DFT results

r2SCAN predicts that TaPd$_4$Cu$_5$ intermetallic in P$\bar{1}$ has a plasma frequency ω$_p$ of 3.77 eV, an rms Fermi velocity ⟨v_F²⟩^(1/2) of 4.27 ×10⁵ m/s, a product of resistivity and mean free path of 15.9 ×10⁻¹⁶ Ω m², a min. plasma freq. of 3.29 eV, a maximum Drude plasma frequency of 4.52 eV and a resistivity–mean free path product along the best axis of 11.0 ×10⁻¹⁶ Ω m².
r2SCAN gives ScTaCo$_4$ intermetallic in F$\bar{4}$3m a logarithmic volume derivative of the magnetic moment of 1.63 and an inverse volume compressibility of 186 GPa.
r2SCAN+U+rVV10 predicts that MnH2Cl2 in C2/m, No. 12 has a ΔE$_f$ of -0.97 eV/atom.
r2SCAN predicts that BaMgZn in C2/m has a reflection dip wavelength λ$_{dip}$ of 560 nm and a R$_{min}$ at the reflectivity dip of 49 %.
r2SCAN+rVV10 gives ordered Rb$_{0.4}$Na$_{0.6}$I in C2/m a conduction-band effective mass of 0.33 m0.
r2SCAN predicts that scandium nickel boride (Sc$_4$NiB$_{14}$) in P4/mnc has a plasma frequency ω$_p$ of 2.29 eV, an rms Fermi velocity ⟨v_F²⟩^(1/2) of 3.85 ×10⁵ m/s, a product of resistivity and mean free path of 38.5 ×10⁻¹⁶ Ω m², a min. plasma freq. of 2.12 eV, a maximum Drude plasma frequency of 2.59 eV and a resistivity–mean free path product along the best axis of 30.5 ×10⁻¹⁶ Ω m².
r2SCAN gives ZnInGa4 in C2/m an unscreened Drude plasma energy of 6.93 eV, a lowest of the three principal unscreened plasma energies of 6.12 eV, a lowest volume plasmon energy E$_p$ of 12.81 eV, a localised surface plasmon Q factor (−ε$_1$/ε$_2$) for 633 nm light of 1.4, a percentage of solar radiation absorbed by an opaque slab of 15 % and a daylight transmittance of a 10 nm film of 10 %.
r2SCAN predicts that PdPt$_6$Al intermetallic in P4/mmm has a perceptual lightness L* of 86, a CIELAB a* of -2, a CIELAB yellow-blue coordinate b* of 4 and a C* (CIELAB color) of 5.
r2SCAN+U gives SrZnMn(PO$_4$)$_2$ in P$\bar{1}$ a maximum sphere-projected spin moment of 4.17 μB.
r2SCAN+rVV10 gives barium tin antimonide (BaSnSb) in P4/nmm a 5s orbital population per Sb atom (occupied states) of 1.7, an occupied Sb 5s band center relative to the Fermi level of -8.57 eV, a 5p orbital population per Sb atom (occupied states) of 4.3 and an occupied Sb 5p band center relative to the Fermi level of -1.58 eV.
r2SCAN+U predicts that francium lithium plutonium iodide (Fr$_2$LiPuI$_6$) in Fm$\bar{3}$m has an on-site magnetic moment m_Pu of 4.92 μB.
r2SCAN predicts that Ta$_2$VRu intermetallic in Fm$\bar{3}$m has an unscreened Drude plasma energy of 4.97 eV, a lowest volume plasmon energy E$_p$ of 16.03 eV, a percentage of solar radiation absorbed by an opaque slab of 38 %, a daylight transmittance of a 10 nm film of 13 % and an average imaginary part of the interband relative permittivity (800–2500 nm) of 42.
r2SCAN+rVV10 gives In$_2$GaBi intermetallic in P4/mmm a real part of the relative permittivity at 633 nm of -42 and an Im(ε) at 633 nm of 27.
r2SCAN predicts that yttrium magnesium antimonide (Y$_6$Mg$_5$Sb) in Cmmm has an imaginary part of the interband dielectric function at 3 eV of 11 and an imaginary part of the interband dielectric function at 5 eV of 5.5.
r2SCAN gives Hf3ZrSn2C2 in P3m1 a Hf-5d N(E$_F$) per eV per Hf atom of 0.50, a Zr-4d N(E$_F$) per eV per Zr atom of 0.65, a Sn-5s N(E$_F$) per eV per Sn atom of 0.023, a Sn-5p N(E$_F$) per eV per Sn atom of 0.22 and a C-2p N(E$_F$) per eV per C atom of 0.061.
r2SCAN gives Fe$_{16}$SiC$_4$ in C2/m a ΔE$_f$ of 0.05 eV/atom.
r2SCAN+rVV10 predicts that NaAg$_2$AsCl$_6$ in R3 has a ΔE$_f$ of -1.00 eV/atom.
r2SCAN predicts that ordered TaGa$_{0.5}$Al$_{0.5}$ in Cmcm has an average Bader charge of Ta of 0.41 e, an average Bader charge of Ga of -1.28 e and an average Bader charge of Al of 0.47 e.
r2SCAN+U gives strontium nickel oxide (SrNiO$_3$) in Pm$\bar{3}$m a ΔE$_f$ of -1.72 eV/atom.
r2SCAN+rVV10 predicts that W3Te2S4 in P3m1 has a 5d orbital population per W atom (occupied states) of 5.0, a normalized first moment of the occupied W 5d projected density of states about the VBM of -3.93 eV, a 5s orbital population per Te atom (occupied states) of 1.8, a normalized first moment of the occupied Te 5s projected density of states about the VBM of -11.62 eV, a 5p orbital population per Te atom (occupied states) of 4.1 and a normalized first moment of the occupied Te 5p projected density of states about the VBM of -3.67 eV.
r2SCAN predicts that BaMg$_2$Ga$_3$ intermetallic in Cmcm has a nearest-neighbour spacing d(Ga–Ga) of 2.53 Å, a minimum Mg–Ga interatomic distance of 2.77 Å and a minimum Ba–Ga interatomic distance of 3.33 Å.
r2SCAN predicts that Ti$_6$NiAl$_2$ intermetallic in P$\bar{6}$2m has a plasma frequency ω$_p$ of 3.42 eV, an rms Fermi velocity ⟨v_F²⟩^(1/2) of 2.79 ×10⁵ m/s, a product of resistivity and mean free path of 12.3 ×10⁻¹⁶ Ω m², a min. plasma freq. of 1.56 eV, a maximum Drude plasma frequency of 5.50 eV and a resistivity–mean free path product along the best axis of 5.01 ×10⁻¹⁶ Ω m².
r2SCAN gives ScZn$_3$ intermetallic in Cmcm an imaginary part of the interband dielectric function at 0.5 eV of 74, an imaginary part of the interband dielectric function at 0.75 eV of 49, an imaginary part of the interband dielectric function at 1 eV of 36, an imaginary part of the interband dielectric function at 1.25 eV of 30, an imaginary part of the interband dielectric function at 1.5 eV of 25 and an imaginary part of the interband dielectric function at 2 eV of 16.
r2SCAN gives Ca2LaIr9 in R-3m a mean Bader atomic volume of calcium of 12.3 Å^3, a mean Bader atomic volume of lanthanum of 18.8 Å^3 and a mean Bader atomic volume of iridium of 19.0 Å^3.
r2SCAN predicts that lanthanum platinum indium antimonide (La$_2$Pt$_4$InSb$_3$) in P$\bar{4}$m2 has a real part of the relative permittivity at 633 nm of 2.4 and an Im(ε) at 633 nm of 17.
r2SCAN+U gives cesium lithium molybdenum fluoride (CsLiMoF$_6$) in C2 a net spin moment of 0.22 μB/atom.
r2SCAN gives LiBe4P3 in R-3m a minimum Be–P interatomic distance of 2.09 Å and a minimum Li–P interatomic distance of 2.70 Å.
r2SCAN+rVV10 predicts that Na$_2$C$_6$O$_4$Br$_2$·4H$_2$O in P$\bar{1}$ has a convex hull distance ΔE$_{hull}$ of 187 meV atom⁻¹, an E$_{coh}$ of 4.48 eV/atom and a theoretical density of 2.41 g/cm^3.
r2SCAN+U predicts that lithium indium neptunium chloride (LiIn$_2$NpCl$_6$) in C2/m has an absolute difference between majority- and minority-spin VBM energies of 1.04 eV and an opposite-spin CBM relative to the overall CBM of 0.03 eV.
r2SCAN predicts that Ni$_2$Pt$_2$Cu intermetallic in Immm has a mean atomic volume of 12.8 Å^3/atom.
r2SCAN gives ScRuSb2 in P4/nmm a plasma frequency ω$_p$ of 4.92 eV, an rms Fermi velocity ⟨v_F²⟩^(1/2) of 7.46 ×10⁵ m/s, a product of resistivity and mean free path of 16.6 ×10⁻¹⁶ Ω m², a min. plasma freq. of 3.08 eV, a maximum Drude plasma frequency of 5.62 eV and a resistivity–mean free path product along the best axis of 13.4 ×10⁻¹⁶ Ω m².
r2SCAN predicts that SrMgRh intermetallic in P4/nmm has a mean atomic volume of 23.9 Å^3/atom.